Computed values

Compound; Space group; Case; Method; Remark; Result
Si2CN4; Aea2; Re on Si's site, with chemical potentials relative to the elements of -0.14 eV for Re and -2.98 eV for Si; r2SCAN with HSE06 band edges; "the host itself is unstable; the chemical potentials are unsure; not checked against measurements"; "defect formation energy at the valence band maximum (q = +2) -0.25 eV; defect formation energy at the valence band maximum (q = +1) 0.70 eV; defect formation energy at the valence band maximum (q = 0) 3.14 eV; defect formation energy at the valence band maximum (q = -1) 7.10 eV; defect formation energy at the valence band maximum (q = -2) 11.49 eV; midgap formation energy 3.14 eV"
cubic ordered Mg0.75Cd0.25Te; P-43m; P in an interstitial position, ordered alloy, elemental reference states for all atomic chemical potentials; HSE06 hybrid DFT; "a lower state may be missing; the guest may have taken a host atom's site; not checked against measurements"; defect formation energy at the valence band maximum (q = +3) 0.92 eV
cubic ordered In0.25Al0.75As; P-43m; Sc-on-Al substitution, ordered phase of the alloy, optimal growth conditions for incorporation, chemical potentials of -3.19 eV (Sc) and -1.25 eV (Al) relative to their elemental references; r2SCAN with HSE06 band edges; "the defect may not keep this charge in a larger cell; not checked against measurements"; defect formation energy at the valence band maximum (q = -2) 6.51 eV
cubic ordered Ga0.75Al0.25P; P-43m; C in an interstitial position, ordered alloy, at the chemical-potential limit that minimizes the defect formation energy, μ_C = 0 eV referenced to the element; r2SCAN with HSE06 band edges; "a lower state may be missing; not checked against measurements"; "defect formation energy at the valence band maximum (q = +2) 3.65 eV; defect formation energy at the valence band maximum (q = +1) 3.83 eV; defect formation energy at the valence band maximum (q = 0) 4.50 eV; defect formation energy at the valence band maximum (q = -1) 5.95 eV; defect formation energy at the valence band maximum (q = -2) 8.35 eV; midgap formation energy 4.50 eV"
orthorhombic AsGeSe; Pnna; Bi-on-Se substitution, best-case growth conditions for incorporation, μ_Bi = -0.35 eV and μ_Se = -0.5 eV with the elemental standard states as zero; r2SCAN+rVV10 with HSE06 band edges; "not converged with the cell's size; not checked against measurements"; "defect formation energy at the valence band maximum (q = +3) 0.84 eV; defect formation energy at the valence band maximum (q = +1) 0.71 eV; defect formation energy at the valence band maximum (q = 0) 1.42 eV; defect formation energy at the valence band maximum (q = -1) 2.88 eV; midgap formation energy 1.42 eV"
triclinic ordered GeSe0.25S0.75; P-1; Cr in an interstitial position, ordered alloy, at the chemical-potential limit that minimizes the defect formation energy, μ_Cr = -1.76 eV referenced to the element; r2SCAN+rVV10 with HSE06 band edges; "a lower state may be missing; not checked against measurements"; "defect formation energy at the valence band maximum (q = +3) 1.20 eV; defect formation energy at the valence band maximum (q = +2) 1.47 eV; defect formation energy at the valence band maximum (q = +1) 2.04 eV; defect formation energy at the valence band maximum (q = 0) 3.02 eV; defect formation energy at the valence band maximum (q = -1) 4.36 eV; midgap formation energy 2.85 eV"
rutile germanium oxide; P42/mnm; Ca-on-Ge substitution, best-case growth conditions for incorporation, μ_Ca = -6.25 eV and μ_Ge = -3.25 eV with the elemental standard states as zero; r2SCAN with HSE06 band edges + a polaron self-interaction correction; not checked against measurements; defect formation energy at the valence band maximum (q = -1) 7.12 eV
tetragonal hafnium orthosilicate (HfSiO4); I41/amd; Pt-on-Si substitution, Δμ_i = 0 for all elements, relative to the elemental phases; HSE06 hybrid DFT; "a hybrid suits this metal reservoir poorly; not checked against measurements"; "defect formation energy at the valence band maximum (q = -2) 18.51 eV; defect formation energy at the valence band maximum (q = -4) 28.84 eV"
tetragonal ordered Mg0.5Zn0.5Se; P-4m2; Ag in an interstitial position, ordered alloy, at the chemical-potential limit that minimizes the defect formation energy, μ_Ag = 0 eV referenced to the element; r2SCAN+rVV10 with HSE06 band edges; "a lower state may be missing; not checked against measurements"; "defect formation energy at the valence band maximum (q = +1) -0.14 eV; defect formation energy at the valence band maximum (q = -1) 5.50 eV; midgap formation energy 1.33 eV"
tetragonal hafnium dioxide (HfO2); P42/nmc; Cd-on-Hf substitution, best-case growth conditions for incorporation, μ_Cd = -1.47 eV and μ_Hf = -9.07 eV with the elemental standard states as zero; r2SCAN with HSE06 band edges; not checked against measurements; "defect formation energy at the valence band maximum (q = 0) 2.97 eV; defect formation energy at the valence band maximum (q = -1) 4.89 eV; defect formation energy at the valence band maximum (q = -2) 5.82 eV"
monoclinic Al7BN8; Cm; Gd-on-B substitution, ordered phase of the alloy, optimal growth conditions for incorporation, chemical potentials of -1.4 eV (Gd) and -0.47 eV (B) relative to their elemental references; r2SCAN with HSE06 band edges; "the host itself is unstable; the chemical potentials are unsure; not converged with the cell's size; the guest's 4f shell is frozen; not checked against measurements"; "defect formation energy at the valence band maximum (q = 0) -0.88 eV; midgap formation energy -0.88 eV"
zinc-blende ZnSe; -; Ir-on-Zn substitution, best-case growth conditions for incorporation, μ_Ir = 0 eV and μ_Zn = -1.08 eV with the elemental standard states as zero; r2SCAN with HSE06 band edges; not checked against measurements; "defect formation energy at the valence band maximum (q = +2) 1.34 eV; defect formation energy at the valence band maximum (q = +1) 1.67 eV; defect formation energy at the valence band maximum (q = 0) 2.47 eV; defect formation energy at the valence band maximum (q = -1) 4.56 eV; defect formation energy at the valence band maximum (q = -2) 7.17 eV; midgap formation energy 2.47 eV"
cubic lanthanum(III) oxide; Ia-3; Pd-on-La substitution, Wyckoff 8a site with 6 O neighbours, mean distance 2.45 Å, chemical potentials set to the elemental phases; HSE06 hybrid DFT; "a hybrid suits this metal reservoir poorly; not checked against measurements"; defect formation energy at the valence band maximum (q = -3) 17.30 eV
monoclinic Al3N4Y; Cm; K in an interstitial position, ordered alloy, at the chemical-potential limit that minimizes the defect formation energy, μ_K = 0 eV referenced to the element; r2SCAN with HSE06 band edges; "a lower state may be missing; not converged with the cell's size; not checked against measurements"; "defect formation energy at the valence band maximum (q = +1) 1.12 eV; midgap formation energy 2.98 eV"
zinc-blende gallium(III) phosphide; -; Au-on-Ga substitution, best-case growth conditions for incorporation, μ_Au = 0 eV and μ_Ga = -0.74 eV with the elemental standard states as zero; r2SCAN with HSE06 band edges; not checked against measurements; "defect formation energy at the valence band maximum (q = 0) 1.79 eV; defect formation energy at the valence band maximum (q = -1) 2.49 eV; defect formation energy at the valence band maximum (q = -2) 3.73 eV; midgap formation energy 1.36 eV"
cubic yttrium(III) oxide; -; Co in an interstitial position, dopant-favourable growth limit, μ_Co − μ_Co(elemental) = 0 eV; r2SCAN with HSE06 band edges; "a lower state may be missing; not checked against measurements"; "defect formation energy at the valence band maximum (q = +2) -3.22 eV; defect formation energy at the valence band maximum (q = +1) -0.65 eV; defect formation energy at the valence band maximum (q = 0) 4.03 eV; defect formation energy at the valence band maximum (q = -1) 8.65 eV; defect formation energy at the valence band maximum (q = -2) 14.21 eV; midgap formation energy 2.18 eV"